Computed values

Mo1 W2 [Cmmm, orthorhombic] | rev-vdW-DF2 | electronic DOS in a window of about ±0.4 eV centered on the Fermi energy 0.529 states/eV per atom